Simulation summary

Calculations on hexagonal KInO2 (space group P63/mmc) with PBE0 yield a theoretical minimum direct energy gap of 4.535 eV, a Hill shear modulus of 51.88 GPa, an isotropic Young's modulus in the Voigt–Reuss–Hill (VRH) scheme of 132.6 GPa, an elastic tensor component C11 of 199.7 GPa, an elastic tensor component C12 of 78.56 GPa and an elastic tensor component C13 of 43.59 GPa.
With HSEsol, we obtain for tetragonal Mn2Ni3Cu (space group P4/mmm) (remark: doubtful: it relaxed to a cell whose proportions differ from the given one's by over 8%) a V/N of 11.8 A^3/atom.
With GGA-PBEsol, we obtain for orthorhombic Sc3GeSe2 (space group Immm) (ε = +3% along [100], all other strain components zero) a lowest optical-branch frequency at the BZ center (negative for an imaginary mode) of 103.6 1/cm.
Calculations on rhombohedral LaBiRuAlO6 (space group R3) with WC yield an electronic DOS in a window of about ±0.2 eV centered on the Fermi energy of 0.466 states/eV per atom, a spin polarisation near the Fermi level of -78.44 % and a max. atomic spin moment m_s of 0.616 Bohr magnetons.
Calculations on cubic TiNbVW (space group F-43m) (under biaxial strain of +1.5% in the (001) plane) with vdW-DF3-opt2 yield a V/N of 15.9 A^3/atom.
Calculations on tetragonal Cu2ZnHfSe4 (space group I-42m) with r²SCAN yield a V/N of 22.9 A^3/atom.
Calculations on YRhAuIn (space group Pmmm) with MACE-MPA-0 (machine-learned potential) (remark: doubtful: it relaxed to a cell whose proportions differ from the given one's by over 8%) yield a V/N of 20.0 A^3/atom.
Calculations on gamma-molybdenum monocarbide (space group P-6m2) (+2% biaxial strain parallel to (0001), zero out-of-plane strain) with LDA yield a lowest optical-branch frequency at the BZ center (negative for an imaginary mode) of 523.5 1/cm.